1. ZrPtH (P4/nmm, #129): DFT-r2SCAN absorptive part ε_2 of the interband dielectric function averaged from 800 to 2500 nm 8.6
2. Hf6PdGa2 (P-62m, #189): DFT-r2SCAN absorptive part ε_2 of the interband dielectric function averaged from 800 to 2500 nm 26
3. TaPd2Pt8 (C2/m, #12): DFT-r2SCAN absorptive part ε_2 of the interband dielectric function averaged from 800 to 2500 nm 83
4. YZrSi2 (Amm2, #38): DFT-r2SCAN absorptive part ε_2 of the interband dielectric function averaged from 800 to 2500 nm 23